First-principles data

Within DFT-r2SCAN, Cu substituting for Ga at the Ga core of a 30° Shockley partial in GaP (#216) (Burgers vector 1/6⟨112⟩, line along ⟨110⟩, glide plane (111), core structure: glide set, with its core atoms paired along the line, one defect per 15.4 Å of line) (remark: not checked against measurements) is found to have a (0/-2) transition level above the bulk valence band maximum for the defect at the dislocation core of 1.30 eV, an ε(+1/0) − E_VBM in the bulk of 0.02 eV, an ε(0/-1) − E_VBM in the bulk of 0.19 eV and an ε(-1/-2) − E_VBM in the bulk of 0.63 eV.
S substituting for Sb at the Sb core of a 90° Shockley partial in GaSb (#216) (Burgers vector 1/6⟨112⟩, line along ⟨110⟩, glide plane (111), core structure: glide set, with the double-period reconstruction, one defect per 17.3 Å of line) was studied in DFT-r2SCAN (remark: not checked against measurements; includes the potential of a charged line, which depends on the cell), where its (-1/-2) transition level above the bulk valence band maximum for the defect at the dislocation core equals 0.27 eV and its (-2/-3) transition level above the bulk valence band maximum for the defect at the dislocation core equals 0.30 eV.
Within HSE06 on r2SCAN geometries, interstitial Mg atom at a perfect basal ⟨a⟩ screw dislocation in AlN (#186) (Burgers vector 1/3⟨11-20⟩, line along ⟨11-20⟩, core structure: shuffle set, in the middle of a six-membered ring, one defect per 12.4 Å of line) (remark: not checked against measurements) is found to have an ε(+2/0) − E_VBM in the bulk of 4.82 eV and an ε(0/-2) − E_VBM in the bulk of 5.43 eV.
Interstitial N at the perfect screw dislocation in Ge (#227) (Burgers vector 1/2⟨110⟩, line along ⟨110⟩, core structure: glide set, reconstructed with a double period, one defect per 16.1 Å of line) was studied in DFT-r2SCAN (remark: not checked against measurements), where its ε(+1/-1) − E_VBM in the bulk equals 0.11 eV.
V interstitial at the perfect 60° dislocation in Si (#227) (Burgers vector 1/2⟨110⟩, line along ⟨110⟩, glide plane (111), core structure: glide set, with a 5/7 ring and its core atoms paired along the line, one defect per 15.4 Å of line) was studied in DFT-r2SCAN (remark: not checked against measurements), where its ε(+2/+1) − E_VBM in the bulk equals 0.21 eV and its ε(+1/0) − E_VBM in the bulk equals 0.57 eV.
Al_Si at the Si core of the vacancy-type Frank partial dislocation in SiC (#186) (4H polytype, Burgers vector 1/4[0001], line along ⟨11-20⟩, fault plane (0001), lowest core structure found, one defect per 12.3 Å of line) was studied in DFT-r2SCAN (remark: not checked against measurements), where its (+1/0) transition level above the bulk valence band maximum for the defect at the dislocation core equals 0.94 eV and its (0/-1) transition level above the bulk valence band maximum for the defect at the dislocation core equals 1.29 eV.